Calculated properties

compound & symmetry & functional & result \\
\hline
barium ytterbium cobalt oxide BaYb$_{2}$CoO$_{5}$ & Pnma, orthorhombic & r2SCAN+U & m$_{e}$* along c 7.7 m₀; effective mass of electrons along the crystallographic b axis 17 m₀ \\
orthorhombic Ga2ThBr6 & Pnnm & r2SCAN+rVV10 & a-axis electron effective mass 28 m₀; effective mass of electrons along the crystallographic b axis 32 m₀ \\
rubidium yttrium sulfide RbYS$_{2}$ & R$\bar{3}$m, rhombohedral & r2SCAN+rVV10 & electron effective mass in the ab plane 0.51 m₀; m$_{e}$* along c 0.69 m₀ \\
C$_{12}$H$_{19}$NO$_{7}$ & P2$_{1}$, monoclinic & r2SCAN+rVV10 & m$_{e}$* at 2° from [10$\bar{1}$] 39 m₀ \\
Mg(BF$_{4}$)$_{2}$ & C2/m, monoclinic & r2SCAN+rVV10 & electron effective mass m$_{e}$* at 5° from a 0.62 m₀; effective mass of electrons along the crystallographic b axis 0.62 m₀; electron effective mass in a direction tilted 5 degrees from the perpendicular to the ab plane 0.66 m₀ \\
sodium chromium tantalum selenide Na$_{2}$Cr$_{2}$TaSe$_{6}$ & C2/m, monoclinic & r²SCAN & a-axis electron effective mass 0.71 m₀; effective mass of electrons along the crystallographic b axis 3.8 m₀; electron effective mass perpendicular to the ab plane 9.4 m₀ \\
ZrOSCl$_{6}$ & P2$_{1}$/c, monoclinic & r2SCAN+rVV10 & electron eff. mass (12° off the (100) normal) 2.2 m₀; m$_{e}$* at 12° from c 4.7 m₀; effective mass of electrons along the crystallographic b axis 9.7 m₀ \\
C$_{7}$H$_{7}$ClN$_{2}$O$_{3}$ & C2/c, monoclinic & r2SCAN+rVV10 & effective mass of electrons along the crystallographic b axis 3.7 m₀; m$_{e}$* at 5° from c 7.3 m₀; electron eff. mass (5° off the (100) normal) 32 m₀ \\